Simulation summary

| compound | space group | case | theory | surface energy γ [J/m^2] |
|---|---|---|---|---|
| As2 Li4 Sr1 | R-3m | (11-20) slab, 8.7 Å thick film | DFT (PBEsol) | 0.81 |
| Nb2 Sn3 | Cmce | (110) slab, 11.2 Å thick film | r2SCAN meta-GGA | 1.03 |